We ran HSE06 on Sn on Hf's site next to Ta on Hf's site in monoclinic HfO2 (space group P21/c) (charge 0, spin 1/2, about C1 symmetry, nucleus: O with 3 Hf at 2.10 to 2.21 Å and 1 Sn at 2.36 Å, 2.36 Å from the atom with the most spin) (remark: this charge is never the stable one) and found that its ¹⁷O principal hyperfine coupling constant (smallest in magnitude) is -58.6 MHz, its principal component of A(¹⁷O) with the second-largest magnitude is -58.9 MHz, its oxygen-17 hyperfine interaction tensor eigenvalue farthest from zero is -80.1 MHz and its core-polarisation term of the isotropic ¹⁷O HFCC is 4.78 MHz.